Calculations on Al3GaSe2S2Te2 (space group P1) with HSE06 hybrid DFT yield a calculated band gap of 2.8 eV. Calculations on the (10-10) surface of LaScNiP2 (space group P63mc) (3.5 Å film) with HSE06 hybrid DFT yield a calculated band gap of 0.4 eV.